DFT results

1. polar o-phase (Pca21) Hf<sub>0.5</sub>Zr<sub>0.5</sub>O<sub>2</sub> (011) film with 8 layers of metal ions and vacuum on both sides, [001] polar axis, Hf and Zr on alternating atomic planes, adsorption of 2 H<sub>2</sub>O per face plus transfer of 1 H⁺ from the positive to the negative face in each 37 Å² cell: r²SCAN on r²SCAN+rVV10 geometries (remark: not checked against measurements; sensitive to the arrangement of H) vacuum level at the polarization's positive face minus that at its negative face 1.37 eV
2. self-supporting (101)-cut sheet of orthorhombic HfO<sub>2</sub> (polar space group Pmn2_1, No. 31) made up of 6 layers of cations, indexed on a 3.4 × 5.1 × 3.8 Å cell, 1×2 cell, with 1 × (O²⁻ added on the positive face and O²⁻ taken off on the negative face) per 52 Å² cell: PBEsol on r²SCAN+rVV10 geometries (remark: not checked against measurements; it may have no barrier to the lower form; only metastable) vacuum level at the polarization's positive face minus that at its negative face 0.50 eV